DFT results

We ran HSE06 on substitutional P on an In site near the Al2O3/InP(001) interface with In-terminated InP (3.0 Å into the InP from interface 1, the upper cation-terminated (001) face of InP against Al2O3, at a site bonded to 4 P) (remark: one site in one model; shallow levels aren't counted; includes a wider rearrangement of the stack) and found that its stable charge with the Fermi level at the VBM of InP is 2 e and its stable charge with the Fermi level at the CBM of InP is 0.00 e.

We ran HSE06 on H_i near the HfO2/InP(001) interface with In termination (6.2 Å into the InP from interface 2, the lower cation-terminated (001) face of InP against HfO2, bonded to 1 P at charge +1, bonded to 1 In at charge -1) (remark: one site in one model; shallow levels aren't counted; its depth differs with its charge) and found that its stable charge with the Fermi level at the VBM of InP is 1 e and its stable charge with the Fermi level at the CBM of InP is -1 e.